zincblende ZnO; GW (G0W0@PBE); calculated E<sub>gap</sub> 1.52 eV; vs lab value: band gap = 3.27 eV (zinc blende)
monoclinic Pd<sub>2</sub>PtCoSi<sub>4</sub> (Pm), +3% uniaxial strain along [010], other dimensions held; PBE; calculated E<sub>gap</sub> 0.00 eV